First-principles data

the hexagonal niobium nitride (10$\bar{1}$0)/tetragonal InPS$_4$(100) contact was studied in r2SCAN+rVV10 with HSE06 band edges (remark: this method failed a lab check: a barrier's change between two metals on one substrate), where its n-type Schottky barrier height equals 1.34 eV and its p-type Schottky barrier height equals 2.12 eV.
Within r2SCAN+rVV10, monolayer MoTe2 on W(100) (remark: the sheet didn't stay whole) is found to have a rigid work of separation of 2.21 J/m2, a vertical distance between the monolayer and the surface of 2.40 Å, a contact work function of 4.21 eV and a ΔE$_{vac}$ on adding the sheet of 0.0886 eV.
1L-MoSSe (S side down) supported on iron(110) was studied in r2SCAN+rVV10, where its rigid work of separation equals 1.66 J/m2, its vertical distance between the monolayer and the surface equals 2.10 Å, its contact work function equals 5.06 eV and its ΔE$_{vac}$ on adding the sheet equals -0.784 eV.
I4/m Ti5Te4(100) on Cmcm MgTi2O5(001) was studied in r2SCAN+rVV10 with HSE06 band edges (remark: this method failed a lab check: a barrier's change between two metals on one substrate), where its n-type Schottky barrier height equals 0.512 eV and its p-type Schottky barrier height equals 3.94 eV.
Within r2SCAN+rVV10, monoclinic LSO(10$\bar{1}$)/tetragonal tin dioxide (110) is found to have an interface separation energy of 1.48 J/m2, a shortest film–substrate distance of 2.06 Å and a dipole potential step across the interface of -1.06 eV.
Within r2SCAN+rVV10 with HSE06 band edges, the trigonal lanthanum oxide (0001)/cubic gallium phosphide (111)B heterointerface is found to have a valence-band offset (La$_2$O$_3$ minus GaP) of -2.39 eV and a conduction-band offset (La$_2$O$_3$ minus GaP) of 0.671 eV.
the cubic sodium bromide (110)/tetragonal terbium oxytelluride (103) heterointerface was studied in r2SCAN+rVV10 with HSE06 band edges (remark: 4f levels left out), where its valence-band offset (NaBr minus Tb$_2$O$_2$Te) equals -3.08 eV and its conduction-band offset (NaBr minus Tb$_2$O$_2$Te) equals 0.496 eV.
I4/mcm V5Si3(100) on Pnma SrCaGe(100) was studied in r2SCAN+rVV10 (remark: this method failed a lab check: work of separation), where its interface separation energy equals 2.03 J/m2.
Within r2SCAN+rVV10 with HSE06 band edges, P3121 BaZnO2(0001) on P63mc ZnO(11-20) is found to have a valence-band offset (BaZnO$_2$ minus ZnO) of 0.497 eV and a conduction-band offset (BaZnO$_2$ minus ZnO) of 1.96 eV.
Within HSE06+SOC, the interface of gallium antimonide with In$_{0.9375}$Al$_{0.0625}$As$_{0.4375}$Sb$_{0.5625}$ on a (001) In$_{0.9375}$Al$_{0.0625}$As$_{0.4375}$Sb$_{0.5625}$ substrate is found to have a conduction-band offset (In$_{0.9375}$Al$_{0.0625}$As$_{0.4375}$Sb$_{0.5625}$ minus GaSb) of -0.336 eV, a valence-band offset (GaSb minus In$_{0.9375}$Al$_{0.0625}$As$_{0.4375}$Sb$_{0.5625}$) of 0.321 eV, a computed band gap E$_g$ of GaSb of 0.135 eV and a computed band gap E$_g$ of In$_{0.9375}$Al$_{0.0625}$As$_{0.4375}$Sb$_{0.5625}$ of 0.120 eV.
Within a dielectric-dependent hybrid+SOC, the interface of potassium tantalate with LaGa$_{0.75}$Sc$_{0.25}$O$_3$ on a (001) AgNbO$_3$ substrate is found to have a valence-band offset (KTaO$_3$ minus LaGa$_{0.75}$Sc$_{0.25}$O$_3$) of -0.109 eV, a computed band gap E$_g$ of KTaO$_3$ of 3.83 eV and a computed band gap E$_g$ of LaGa$_{0.75}$Sc$_{0.25}$O$_3$ of 6.49 eV.
Within r2SCAN, the a-SiO$_2$/a-HfO$_2$ heterostructure with a ternary oxide interlayer of 50 cation% P and 50 cation% Sr (remark: a learned potential made the glass) is found to have an additional thickness of 3.15 Å and a formation energy E$_f$ per cation (crystalline oxide reference) of -1.48 eV.
the monoclinic scandium tantalate (110)/cubic barium stannate (110) heterointerface was studied in r2SCAN+rVV10 with HSE06 band edges, where its valence-band offset (ScTaO$_4$ minus BaSnO$_3$) equals -0.568 eV and its conduction-band offset (ScTaO$_4$ minus BaSnO$_3$) equals 2.64 eV.
the orthorhombic molybdenum trioxide (100)/fluorite calcium fluoride (110) heterointerface was studied in r2SCAN+rVV10 with HSE06 band edges, where its valence-band offset (MoO$_3$ minus CaF$_2$) equals -0.955 eV and its conduction-band offset (MoO$_3$ minus CaF$_2$) equals -7.24 eV.
Within r2SCAN+rVV10 with HSE06 band edges, scandium trialuminide (111) in contact with alumina(01$\bar{1}$2) (corundum structure) is found to have an n-type Schottky barrier height of 3.38 eV.
Within r2SCAN+rVV10, rock-salt magnesium oxide (100)/cubic germanium(110), coincidence cell 4 is found to have an interface separation energy of 0.247 J/m2, a shortest film–substrate distance of 3.07 Å and a dipole potential step across the interface of -0.317 eV.
P4/nmm BaHfN2(001) on P63/mmc CuAlO2(10-10) was studied in r2SCAN+rVV10 with HSE06 band edges, where its valence-band offset (BaHfN$_2$ minus CuAlO$_2$) equals 2.77 eV and its conduction-band offset (BaHfN$_2$ minus CuAlO$_2$) equals 1.41 eV.
Fm-3m NbN(100) on I-42m Cu2CdSnTe4(001) was studied in r2SCAN+rVV10 (remark: this method failed a lab check: work of separation), where its interface separation energy equals 0.989 J/m2.
Al$_3$CuY$_2$ (Cm, No. 8) was studied in r2SCAN, where its formation enthalpy equals -0.5 eV/atom.
Within r2SCAN+rVV10, MAX-phase V$_2$GaC(0001)/hexagonal niobium disilicide (10$\bar{1}$1) is found to have an interface separation energy of 4.44 J/m2, a shortest film–substrate distance of 2.34 Å and a contact potential difference of -0.242 eV.
Within HSE06+SOC, the interface of ZnMgSe (18.75% Zn) with MgSTe (56.25% Te) on a (110) InP substrate is found to have a conduction-band offset (MgS$_{0.4375}$Te$_{0.5625}$ minus Zn$_{0.1875}$Mg$_{0.8125}$Se) of 0.391 eV, a valence-band offset (Zn$_{0.1875}$Mg$_{0.8125}$Se minus MgS$_{0.4375}$Te$_{0.5625}$) of -0.915 eV, a computed band gap E$_g$ of Zn$_{0.1875}$Mg$_{0.8125}$Se of 3.21 eV and a computed band gap E$_g$ of MgS$_{0.4375}$Te$_{0.5625}$ of 2.69 eV.
In experiments on Ag on SiO2 (amorphous), the Schottky barrier for electrons is 4.15 eV (film, zero oxide field, internal photoemission). Within r2SCAN+rVV10 with HSE06 band edges, silver(001) in contact with silica(110) (rutile structure) is found to have an n-type Schottky barrier height of 3.20 eV.
P-4m2 HgCdTe2(100) [zincblende (110)] on P21/c NdPO4(001) was studied in r2SCAN+rVV10 with HSE06 band edges (remark: 4f levels left out), where its valence-band offset (HgCdTe$_2$ minus NdPO$_4$) equals 3.75 eV and its conduction-band offset (HgCdTe$_2$ minus NdPO$_4$) equals -3.33 eV.
Within r2SCAN+rVV10, cubic SrPd$_2$(111)/hexagonal tungsten diselenide (0001) is found to have a shortest film–substrate distance of 2.70 Å and a dipole potential step across the interface of -1.22 eV.
trigonal magnesium iodide (0001)/cubic gallium arsenide (110), coincidence cell 3 was studied in r2SCAN+rVV10, where its interface separation energy equals 0.168 J/m2, its shortest film–substrate distance equals 3.82 Å and its dipole potential step across the interface equals -0.124 eV.
silver(111) in contact with yttrium oxyfluoride (0001) (rhombohedral oxyfluoride structure) was studied in r2SCAN+rVV10, where its interface distance d$_{int}$ equals 2.70 Å.
hexagonal Ti$_3$Se$_4$(10$\bar{1}$0)/hexagonal molybdenum disulfide (0001) was studied in r2SCAN+rVV10, where its shortest film–substrate distance equals 2.39 Å and its dipole potential step across the interface equals -0.790 eV.
cubic cadmium telluride (100)/rock-salt cadmium oxide (100) was studied in r2SCAN+rVV10, where its interface separation energy equals 0.715 J/m2, its shortest film–substrate distance equals 2.25 Å and its dipole potential step across the interface equals 0.509 eV.
cobalt(0001) in contact with strontium oxide (001) (rock salt structure) was studied in r2SCAN+rVV10 (remark: this method failed a lab check: a work of adhesion's change between two substrates), where its work of interfacial separation per unit area equals 1.00 J/m2, its work of adhesion (lesser of the work of separation and twice the metal surface energy) equals 1.00 J/m2 and its Young contact angle θ$_Y$ equals 127 °.
Sc$_2$Cu$_2$Ba$_4$O$_9$ (Fmmm, No. 69) was studied in r2SCAN, where its largest atomic magnetic moment equals 0.23 Bohr magnetons, its magnetization equals 0.00 T and its E(lowest non-FM order) − E(FM) equals -4 meV per magnetic atom.
Within r2SCAN, an indium contact to indium arsenide (110) is found to have an interface energy per unit area of 0.377 J/m2.
Within r2SCAN+rVV10 with HSE06 band edges, the cubic cobalt(II) oxide (100)/delafossite cuprous chromite (1$\bar{1}$02) heterointerface is found to have a valence-band offset (CoO minus CuCrO$_2$) of -0.0891 eV and a conduction-band offset (CoO minus CuCrO$_2$) of 0.264 eV.